DFT results

Within MACE-MPA-0 (machine-learned potential), zinc telluride in P6₃mc, #186 (+0.75% [112̄0] uniaxial strain) is found to have a strain energy E_s of 0.292 meV/atom and an axial stress under uniaxial loading (tensile positive) of 0.418 GPa. β-germanium nitride (under biaxial strain of -1.2% in the (0001) plane) was studied in DFT (PBEsol) (remark: doubtful), where its strain energy E_s equals 5.123 meV/atom. α-lithium aluminum oxide (-1.5% strain along [0001], no Poisson relaxation) was studied in DFT (r2SCAN), where its strain energy E_s equals 1.563 meV/atom and its axial stress under uniaxial loading (tensile positive) equals -4.230 GPa. Ge₂SiC in Pmm2, #25 (+2% [010] uniaxial strain) was studied in PET-MAD-S 1.6 (machine-learned potential) (remark: doubtful: it relaxed to a cell whose proportions differ from the given one's by over 8%), where its strain energy E_s equals 3.047 meV/atom and its axial stress under uniaxial loading (tensile positive) equals 2.912 GPa. CdHgZnS₃ in P3m1, #156 (under biaxial strain of -2.4% in the (0001) plane) was studied in Stillinger-Weber (force field), where its strain energy E_s equals 11.96 meV/atom and its mean in-plane stress (negative in compression) equals -3.471 GPa. Cd₆S₅Se in Cm, #8 (under biaxial strain of +2% in the (001) plane) was studied in Stillinger-Weber (force field), where its strain energy E_s equals 7.412 meV/atom and its mean in-plane stress (negative in compression) equals 2.311 GPa. IrPtGeSi in Pm (+1% biaxial strain in the (010) plane, other dimensions held) was studied in PET-OMat-S (machine-learned potential), where its strain energy E_s equals 3.688 meV/atom and its mean in-plane stress (negative in compression) equals 3.668 GPa. Within DFT (PBEsol), ordered In₀.₅Ga₀.₅P₀.₂₅As₀.₇₅ in Pm, #6 (under biaxial strain of -2.4% in the (001) plane) is found to have a strain energy E_s of 11.91 meV/atom and a mean in-plane stress (negative in compression) of -3.221 GPa. Within SevenNet-0 (machine-learned potential), rutile magnesium fluoride (+2% equibiaxial strain in (001), other strain components zero) is found to have a strain energy E_s of 5.153 meV/atom and a mean in-plane stress (negative in compression) of 3.477 GPa. Within PET-OMat-S+D3(BJ) (machine-learned potential), rutile GeO2 in P42/mnm (+6.75% shear strain between [100] and [001]) is found to have a strain energy E_s of 18.70 meV/atom and a shear stress of 9.106 GPa. zinc metasilicate in Imm2, #44 (-3% strain along [010], no Poisson relaxation) was studied in rigid-ion Morse (force field), where its strain energy E_s equals 8.228 meV/atom and its axial stress under uniaxial loading (tensile positive) equals -10.04 GPa. Within MACE-MPA-0 (machine-learned potential), RuIrO₄ in Cmmm, #65 (under biaxial strain of -0.8% in the (010) plane) is found to have a strain energy E_s of 2.310 meV/atom and a mean in-plane stress (negative in compression) of -4.235 GPa. GeS in R3m (+1.5% biaxial strain in the (0001) plane, other dimensions held) was studied in DFT (LDA), where its strain energy E_s equals 4.093 meV/atom and its mean in-plane stress (negative in compression) equals 2.386 GPa. Within PET-MAD-S 1.6+D3(BJ) (machine-learned potential), Si6GeC5 in P31m (-1.5% uniaxial strain along [11-20]) is found to have a strain energy E_s of 3.047 meV/atom and an axial stress under uniaxial loading (tensile positive) of -5.667 GPa. Within PET-MAD-S 1.6 (machine-learned potential), ordered Ge₁.₅Si₁.₅N₄ in R3, #146 (under biaxial strain of +1.6% in the (0001) plane) is found to have a strain energy E_s of 9.241 meV/atom and a mean in-plane stress (negative in compression) of 8.639 GPa. Within EAM (force field), PtFeNi₆ in Fm3̄m, #225 (under biaxial strain of -1.5% in the (001) plane) is found to have a strain energy E_s of 3.008 meV/atom and a mean in-plane stress (negative in compression) of -3.023 GPa.